Relaxed structures from a DFT study of interstitial K at the perfect 60° dislocation in Si (Fd-3m)

They can include metastable forms and reference structures, such as a clean host or a free molecule. Learned potentials proposed many of the starting structures, and made any amorphous part.

The defect in the dipole's cell (KSi576, charge -1), relaxed in r2SCAN:
577
Lattice="18.2425 -18.9558 -1.0481 21.6862 18.9558 0.6063 0 0 15.3992" pbc="T T T"
Si 23.818 -0.399 -0.18
Si 25.949 0.47 -0.223
Si 17.622 -2.761 -0.063
Si 19.85 -16.195 0.003
Si 22.124 -15.389 0.017
Si 20.05 -6.719 0.047
Si 22.261 -5.922 0.046
Si 15.472 -3.598 0.004
Si 22.1 -3.557 -0.037
Si 24.307 -2.737 -0.022
Si 15.525 -15.434 0.056
Si 15.664 -13.083 0.127
Si 22.29 -13.025 0.067
Si 24.558 -12.263 0.108
Si 17.866 -12.246 0.082
Si 17.901 -9.888 0.102
Si 24.601 -9.871 0.105
Si 20.11 -9.08 0.078
Si 13.499 -6.834 0.141
Si 26.845 -6.652 0.119
Si 15.64 -5.95 0.083
Si 29.103 -3.316 0.129
Si 11.29 -3.179 0.14
Si 13.548 -9.152 0.169
Si 26.854 -9.075 0.165
Si 29.096 -5.769 0.181
Si 11.348 -9.883 0.336
Si 31.549 -2.645 0.337
Si 10.883 -0.931 0.327
Si 32.311 -0.354 0.363
Si 9.123 -6.14 0.478
Si 38.817 -0.43 0.502
Si 34.569 0.391 0.487
Si 6.905 -6.777 0.6
Si 9.133 -3.854 0.585
Si 34.995 2.727 0.713
Si 4.971 -2.735 0.751
Si 30.815 3.85 0.875
Si 33.043 6.766 0.871
Si 5.424 -0.401 0.963
Si 7.699 0.317 1.032
Si 1.151 0.424 0.966
Si 30.823 6.136 0.989
Si 29.093 0.924 1.061
Si 8.402 2.623 1.129
Si 28.598 9.871 1.136
Si 28.662 3.161 1.332
Si 10.839 3.29 1.339
Si 10.843 5.742 1.294
Si 26.444 6.82 1.334
Si 13.087 9.052 1.31
Si 26.398 9.141 1.305
Si 24.288 13.079 1.345
Si 17.676 5.91 1.431
Si 24.298 5.945 1.394
Si 13.093 6.63 1.357
Si 19.887 6.71 1.43
Si 19.832 9.073 1.398
Si 15.339 9.853 1.369
Si 22.042 9.883 1.374
Si 15.388 12.243 1.364
Si 22.083 12.243 1.391
Si 17.655 13.014 1.407
Si 24.436 15.431 1.413
Si 15.621 2.724 1.494
Si 22.31 2.753 1.542
Si 17.829 3.546 1.515
Si 24.459 3.593 1.476
Si 17.831 15.378 1.452
Si 20.106 16.191 1.468
Si 13.97 -0.459 1.672
Si 20.535 -0.412 1.727
Si 27.167 -0.277 1.701
Si 16.109 0.387 1.662
Si 22.71 0.411 1.735
Si 18.787 -15.391 1.94
Si 18.752 -3.566 1.878
Si 25.522 -3.505 1.937
Si 14.37 -2.81 1.923
Si 20.936 -2.758 1.868
Si 16.56 -16.241 1.962
Si 18.953 -13.033 1.997
Si 21.186 -12.229 1.993
Si 21.229 -9.864 2.003
Si 16.806 -9.095 2.032
Si 23.464 -9.077 2.02
Si 16.739 -6.743 2.008
Si 23.419 -6.699 1.983
Si 18.923 -5.925 1.965
Si 25.653 -5.889 2.019
Si 12.356 -3.908 2.044
Si 27.762 -2.64 1.974
Si 14.605 -12.26 2.061
Si 14.624 -9.924 2.09
Si 27.976 -9.925 2.108
Si 30.234 -6.636 2.127
Si 12.433 -6.191 2.119
Si 32.517 -5.896 2.237
Si 31.341 0.761 2.155
Si 10.241 -9.166 2.3
Si 32.658 -3.515 2.261
Si 34.992 -2.77 2.338
Si 10.226 -6.864 2.362
Si 35.543 -0.448 2.418
Si 37.796 0.382 2.444
Si 5.855 -5.954 2.548
Si 8.113 -2.946 2.545
Si 5.922 -3.625 2.644
Si 31.802 2.976 2.742
Si 34.013 3.621 2.658
Si 10.837 -0.898 2.772
Si 34.085 5.95 2.767
Si 2.19 -0.39 2.893
Si 4.47 0.419 2.932
Si 8.559 -0.663 2.953
Si 4.966 2.751 2.99
Si 29.726 6.825 2.969
Si 29.7 9.131 3.032
Si 7.305 3.472 3.056
Si 7.427 5.861 3.09
Si 27.56 6.044 3.238
Si 9.711 6.599 3.195
Si 11.962 9.892 3.217
Si 25.306 9.942 3.223
Si 12.147 2.623 3.32
Si 14.285 5.873 3.304
Si 16.518 6.687 3.343
Si 23.191 6.734 3.318
Si 16.478 9.065 3.305
Si 23.133 9.089 3.292
Si 18.714 9.856 3.322
Si 18.763 12.222 3.33
Si 25.334 12.271 3.255
Si 20.999 13.032 3.326
Si 25.559 2.803 3.419
Si 14.393 3.491 3.383
Si 21.175 3.561 3.448
Si 27.655 3.712 3.368
Si 21.008 5.919 3.362
Si 21.174 15.391 3.383
Si 23.412 16.233 3.366
Si 12.683 0.303 3.498
Si 18.993 2.748 3.461
Si 17.218 -0.424 3.63
Si 19.382 0.402 3.624
Si 23.914 -0.395 3.683
Si 26.074 0.492 3.695
Si 15.483 -3.603 3.849
Si 22.102 -3.554 3.815
Si 17.63 -2.767 3.794
Si 24.317 -2.74 3.838
K 29.232 -0.394 3.849
Si 19.849 -16.192 3.854
Si 15.513 -15.427 3.896
Si 22.12 -15.382 3.866
Si 22.288 -13.021 3.916
Si 17.865 -12.246 3.931
Si 20.111 -9.08 3.927
Si 20.051 -6.717 3.894
Si 15.639 -5.958 3.938
Si 22.264 -5.92 3.895
Si 11.212 -3 3.853
Si 15.659 -13.075 3.968
Si 24.554 -12.262 3.956
Si 17.9 -9.887 3.951
Si 24.596 -9.874 3.954
Si 13.55 -9.187 4.049
Si 26.848 -9.085 4.015
Si 13.511 -6.876 4.045
Si 26.826 -6.665 3.97
Si 29.085 -5.826 4.037
Si 29.065 -3.406 3.991
Si 11.343 -9.911 4.192
Si 31.556 -2.662 4.177
Si 32.192 -0.288 4.176
Si 9.131 -6.095 4.315
Si 34.5 0.42 4.324
Si 6.915 -6.751 4.441
Si 9.125 -3.795 4.409
Si 38.823 -0.436 4.359
Si 4.996 -2.736 4.617
Si 34.973 2.746 4.557
Si 33.031 6.734 4.731
Si 1.136 0.432 4.811
Si 30.817 3.771 4.765
Si 5.526 -0.413 4.854
Si 30.813 6.075 4.854
Si 7.87 0.295 4.97
Si 8.434 2.63 4.99
Si 28.6 9.894 4.979
Si 10.849 5.746 5.148
Si 26.432 6.857 5.128
Si 26.394 9.171 5.123
Si 10.854 3.297 5.197
Si 24.299 5.95 5.239
Si 13.096 6.631 5.209
Si 13.088 9.054 5.164
Si 19.832 9.071 5.249
Si 15.339 9.852 5.222
Si 22.042 9.883 5.224
Si 15.389 12.241 5.219
Si 22.085 12.243 5.242
Si 24.294 13.074 5.205
Si 15.61 2.723 5.341
Si 28.727 2.978 5.333
Si 24.447 3.595 5.332
Si 17.673 5.906 5.282
Si 19.885 6.707 5.283
Si 17.655 13.008 5.257
Si 17.831 15.369 5.306
Si 24.453 15.429 5.276
Si 20.102 16.187 5.317
Si 22.301 2.757 5.387
Si 17.825 3.54 5.365
Si 13.838 -0.504 5.494
Si 16.005 0.375 5.496
Si 20.548 -0.413 5.559
Si 22.711 0.415 5.556
Si 18.756 -3.571 5.732
Si 20.939 -2.76 5.72
Si 16.547 -16.236 5.807
Si 18.78 -15.394 5.789
Si 18.949 -13.037 5.848
Si 21.183 -12.232 5.845
Si 23.415 -6.703 5.836
Si 18.93 -5.929 5.816
Si 12.284 -3.74 5.807
Si 25.526 -3.512 5.8
Si 14.372 -2.813 5.76
Si 27.149 -0.304 5.82
Si 14.613 -12.283 5.918
Si 21.226 -9.866 5.854
Si 16.808 -9.097 5.884
Si 23.462 -9.081 5.872
Si 16.746 -6.742 5.859
Si 12.385 -6.066 5.935
Si 25.649 -5.895 5.878
Si 27.77 -2.652 5.885
Si 14.637 -9.955 5.951
Si 27.977 -9.921 5.961
Si 30.234 -6.632 5.996
Si 10.244 -9.147 6.141
Si 32.516 -5.881 6.084
Si 32.656 -3.492 6.127
Si 10.217 -6.843 6.201
Si 34.991 -2.762 6.184
Si 31.374 0.643 6.212
Si 35.509 -0.436 6.253
Si 37.78 0.386 6.282
Si 5.873 -5.949 6.403
Si 8.174 -2.946 6.418
Si 5.966 -3.617 6.508
Si 29.07 0.904 6.526
Si 34.026 3.609 6.531
Si 31.831 2.926 6.63
Si 34.09 5.939 6.625
Si 2.169 -0.386 6.721
Si 4.43 0.432 6.741
Si 4.965 2.757 6.831
Si 29.718 6.847 6.809
Si 8.761 -0.721 6.91
Si 7.305 3.488 6.897
Si 7.427 5.871 6.936
Si 29.704 9.149 6.87
Si 9.711 6.605 7.045
Si 27.582 3.893 7.144
Si 27.51 6.177 7.057
Si 23.138 9.091 7.142
Si 11.963 9.894 7.072
Si 25.323 9.919 7.08
Si 25.351 12.257 7.109
Si 12.15 2.592 7.178
Si 14.39 3.481 7.236
Si 14.282 5.865 7.156
Si 21.015 5.918 7.212
Si 16.514 6.682 7.193
Si 23.198 6.738 7.168
Si 16.476 9.061 7.155
Si 18.711 9.853 7.172
Si 18.761 12.219 7.181
Si 20.994 13.029 7.175
Si 21.166 15.387 7.231
Si 23.397 16.237 7.207
Si 18.995 2.748 7.312
Si 25.554 2.822 7.27
Si 21.179 3.558 7.302
Si 17.215 -0.419 7.444
Si 12.747 0.277 7.423
Si 23.787 -0.406 7.54
Si 19.392 0.401 7.455
Si 17.621 -2.761 7.637
Si 25.901 0.48 7.611
Si 19.85 -16.196 7.703
Si 22.125 -15.39 7.717
Si 20.049 -6.72 7.748
Si 22.26 -5.923 7.749
Si 15.472 -3.598 7.703
Si 22.099 -3.559 7.668
Si 24.307 -2.738 7.693
Si 15.518 -15.436 7.759
Si 15.66 -13.085 7.829
Si 22.29 -13.025 7.767
Si 24.558 -12.263 7.809
Si 17.863 -12.248 7.783
Si 17.899 -9.89 7.802
Si 24.601 -9.871 7.806
Si 20.109 -9.082 7.778
Si 13.499 -6.835 7.841
Si 26.844 -6.652 7.823
Si 15.64 -5.951 7.783
Si 29.101 -3.314 7.849
Si 11.29 -3.179 7.839
Si 13.547 -9.153 7.87
Si 26.853 -9.075 7.866
Si 29.094 -5.768 7.89
Si 11.347 -9.883 8.037
Si 31.543 -2.639 8.045
Si 10.884 -0.93 8.025
Si 32.256 -0.337 8.127
Si 9.123 -6.14 8.177
Si 38.818 -0.431 8.207
Si 34.531 0.392 8.206
Si 6.906 -6.777 8.298
Si 9.133 -3.853 8.284
Si 4.971 -2.735 8.45
Si 34.986 2.724 8.421
Si 30.815 3.842 8.591
Si 33.042 6.765 8.573
Si 5.426 -0.401 8.661
Si 7.7 0.317 8.731
Si 1.152 0.424 8.667
Si 30.824 6.129 8.694
Si 8.403 2.623 8.829
Si 28.597 9.872 8.834
Si 29.061 0.93 8.932
Si 10.84 3.289 9.039
Si 10.844 5.742 8.994
Si 26.44 6.828 9.033
Si 13.088 9.051 9.015
Si 26.396 9.146 9.002
Si 24.288 13.078 9.043
Si 28.656 3.183 9.053
Si 17.676 5.91 9.13
Si 24.294 5.952 9.098
Si 13.094 6.629 9.059
Si 19.886 6.71 9.129
Si 19.832 9.072 9.097
Si 15.339 9.854 9.07
Si 22.042 9.884 9.072
Si 15.387 12.246 9.067
Si 22.084 12.243 9.089
Si 17.656 13.014 9.107
Si 24.437 15.43 9.111
Si 15.621 2.724 9.194
Si 22.306 2.753 9.246
Si 17.828 3.546 9.214
Si 24.452 3.602 9.189
Si 17.831 15.378 9.158
Si 20.106 16.19 9.169
Si 13.97 -0.459 9.371
Si 20.521 -0.413 9.435
Si 16.109 0.387 9.361
Si 27.19 -0.291 9.495
Si 22.691 0.409 9.452
Si 18.785 -15.392 9.639
Si 18.75 -3.568 9.579
Si 25.544 -3.496 9.646
Si 14.37 -2.809 9.623
Si 20.934 -2.759 9.57
Si 16.558 -16.243 9.662
Si 18.952 -13.034 9.697
Si 21.185 -12.228 9.693
Si 21.23 -9.863 9.703
Si 16.804 -9.098 9.732
Si 23.465 -9.074 9.721
Si 16.737 -6.745 9.708
Si 23.423 -6.696 9.684
Si 18.921 -5.927 9.665
Si 25.657 -5.881 9.723
Si 12.356 -3.907 9.743
Si 27.787 -2.611 9.708
Si 14.598 -12.266 9.762
Si 14.621 -9.929 9.79
Si 27.978 -9.923 9.81
Si 30.231 -6.628 9.836
Si 12.433 -6.19 9.818
Si 32.515 -5.89 9.938
Si 10.242 -9.162 10
Si 32.645 -3.507 9.974
Si 34.984 -2.768 10.039
Si 31.217 0.707 9.959
Si 10.227 -6.861 10.062
Si 35.532 -0.446 10.123
Si 37.789 0.38 10.145
Si 5.856 -5.953 10.246
Si 8.113 -2.946 10.244
Si 5.923 -3.624 10.343
Si 33.992 3.607 10.363
Si 10.838 -0.898 10.47
Si 31.785 2.937 10.452
Si 34.077 5.939 10.468
Si 2.195 -0.391 10.591
Si 4.474 0.419 10.631
Si 8.56 -0.662 10.652
Si 4.967 2.751 10.689
Si 29.726 6.833 10.67
Si 29.701 9.136 10.731
Si 7.306 3.473 10.756
Si 7.429 5.862 10.79
Si 27.554 6.069 10.942
Si 9.712 6.6 10.895
Si 11.962 9.897 10.919
Si 25.305 9.946 10.922
Si 12.147 2.623 11.019
Si 14.285 5.872 11.004
Si 16.518 6.687 11.042
Si 23.187 6.741 11.02
Si 16.479 9.066 11.005
Si 23.132 9.094 10.992
Si 18.715 9.856 11.021
Si 18.764 12.222 11.029
Si 25.333 12.273 10.954
Si 21 13.031 11.025
Si 25.564 2.808 11.123
Si 14.394 3.49 11.083
Si 21.173 3.563 11.15
Si 27.647 3.747 11.074
Si 21.006 5.921 11.062
Si 21.176 15.39 11.083
Si 23.414 16.231 11.065
Si 12.683 0.304 11.198
Si 18.99 2.75 11.163
Si 17.212 -0.424 11.332
Si 19.373 0.403 11.329
Si 23.919 -0.388 11.389
Si 26.084 0.496 11.404
Si 15.482 -3.603 11.548
Si 22.106 -3.552 11.514
Si 17.628 -2.766 11.494
Si 24.322 -2.736 11.539
Si 19.851 -16.191 11.552
Si 15.504 -15.435 11.594
Si 22.122 -15.381 11.565
Si 22.29 -13.019 11.615
Si 17.862 -12.249 11.63
Si 17.899 -9.889 11.65
Si 20.11 -9.08 11.626
Si 20.052 -6.717 11.594
Si 15.639 -5.957 11.638
Si 22.264 -5.918 11.595
Si 11.212 -2.998 11.553
Si 15.655 -13.081 11.666
Si 24.557 -12.257 11.655
Si 24.601 -9.868 11.654
Si 13.552 -9.184 11.749
Si 26.853 -9.073 11.714
Si 13.511 -6.874 11.745
Si 26.844 -6.65 11.669
Si 29.092 -5.766 11.73
Si 29.091 -3.315 11.682
Si 11.345 -9.906 11.892
Si 31.515 -2.646 11.88
Si 32.107 -0.318 11.887
Si 9.132 -6.093 12.015
Si 34.446 0.4 12.012
Si 6.915 -6.747 12.14
Si 9.125 -3.793 12.109
Si 38.83 -0.438 12.052
Si 4.997 -2.737 12.317
Si 34.964 2.725 12.252
Si 33.034 6.74 12.43
Si 1.141 0.431 12.507
Si 30.827 3.788 12.458
Si 5.527 -0.413 12.554
Si 30.817 6.087 12.554
Si 7.871 0.295 12.67
Si 8.435 2.63 12.69
Si 28.6 9.899 12.678
Si 10.849 5.747 12.848
Si 26.427 6.871 12.832
Si 26.392 9.181 12.826
Si 10.855 3.297 12.897
Si 24.297 5.957 12.938
Si 13.097 6.632 12.909
Si 13.088 9.055 12.863
Si 19.832 9.072 12.949
Si 15.34 9.853 12.921
Si 22.042 9.885 12.925
Si 15.389 12.242 12.917
Si 22.085 12.245 12.943
Si 24.295 13.073 12.906
Si 15.609 2.724 13.042
Si 28.736 3.002 13.012
Si 24.447 3.604 13.028
Si 17.672 5.907 12.983
Si 19.884 6.708 12.983
Si 17.656 13.008 12.956
Si 17.83 15.37 13.003
Si 24.454 15.429 12.976
Si 20.103 16.186 13.016
Si 22.303 2.759 13.087
Si 17.824 3.541 13.066
Si 13.835 -0.504 13.195
Si 16.002 0.376 13.198
Si 20.545 -0.412 13.259
Si 22.708 0.415 13.254
Si 18.756 -3.57 13.431
Si 20.938 -2.758 13.417
Si 27.252 -0.321 13.376
Si 16.548 -16.237 13.502
Si 18.781 -15.394 13.487
Si 18.949 -13.037 13.546
Si 21.184 -12.231 13.543
Si 23.419 -6.7 13.534
Si 18.93 -5.928 13.515
Si 12.284 -3.739 13.506
Si 25.541 -3.507 13.494
Si 14.371 -2.812 13.46
Si 14.615 -12.28 13.616
Si 14.638 -9.953 13.65
Si 21.227 -9.865 13.553
Si 16.809 -9.095 13.583
Si 23.464 -9.079 13.57
Si 16.747 -6.741 13.558
Si 12.385 -6.064 13.634
Si 25.653 -5.89 13.573
Si 27.789 -2.642 13.555
Si 27.978 -9.918 13.658
Si 30.231 -6.622 13.68
Si 10.245 -9.144 13.84
Si 32.515 -5.881 13.782
Si 32.648 -3.494 13.81
Si 10.218 -6.841 13.901
Si 34.987 -2.763 13.88
Si 35.516 -0.436 13.924
Si 31.401 0.654 13.883
Si 37.785 0.384 13.971
Si 29.115 0.885 14.043
Si 5.873 -5.949 14.104
Si 8.174 -2.946 14.119
Si 5.966 -3.617 14.209
Si 34.034 3.614 14.223
Si 31.843 2.935 14.318
Si 34.094 5.943 14.322
Si 2.17 -0.386 14.42
Si 4.431 0.431 14.44
Si 4.966 2.757 14.531
Si 29.718 6.856 14.505
Si 8.761 -0.721 14.611
Si 7.305 3.488 14.596
Si 7.427 5.872 14.635
Si 29.704 9.156 14.57
Si 9.712 6.607 14.743
Si 27.591 3.899 14.83
Si 27.512 6.182 14.754
Si 23.138 9.092 14.843
Si 11.963 9.902 14.767
Si 25.323 9.921 14.785
Si 25.351 12.259 14.812
Si 12.149 2.592 14.878
Si 14.39 3.48 14.936
Si 14.281 5.865 14.856
Si 21.015 5.919 14.913
Si 16.514 6.682 14.893
Si 23.198 6.739 14.869
Si 16.476 9.06 14.854
Si 18.711 9.854 14.872
Si 18.76 12.22 14.88
Si 20.994 13.029 14.876
Si 21.167 15.388 14.93
Si 23.398 16.236 14.907
Si 18.995 2.749 15.011
Si 25.567 2.82 14.951
Si 21.179 3.559 15.001
Si 17.215 -0.419 15.145
Si 12.745 0.277 15.124
Si 19.391 0.402 15.154
